First-principles data

At the rev-vdW-DF2 level, Ti(N(CH3)2)2Cp adsorbed on Si-terminated C49-TiSi2(021) (axes a < c < b) (remark: some starts fell apart, so it may be short-lived) shows a minimum bond length from adsorbed-species titanium to surface silicon of 2.70 angstrom, a shortest bond between an Ti atom of the adsorbate and an Ti atom of the surface of 2.98 angstrom, a minimum bond length from adsorbed-species nitrogen to surface silicon of 1.85 angstrom, a maximum Ti-N bond length within the adsorbate of 2.46 angstrom, a maximum C-N bond length within the adsorbate of 1.49 angstrom and a maximum Ti-C bond length within the adsorbate of 2.40 angstrom.